Calculated properties

formula  space group  system  theory  calculated band gap [eV]
TiWO₅  Amm2  (001) biaxial strain, ε = -2.4%  RPBE  0.00